DFT results

Q: What does PBEsol give for rocksalt MgO with 4 Mg replaced by Be in a supercell of 16 formula units (single SQS, (001) film under -2% biaxial strain, space group P1, pseudocubic axes a ≤ b) (remark: not checked against measurements; includes local shifts around the defects)?
A: The mean polar displacement of Mg along a is 0.035 Å, the mean polar displacement of Mg along b is 0.040 Å, the mean polar displacement of Mg along c is 0.087 Å and the ionic polarization from formal charges is 48.8 μC/cm².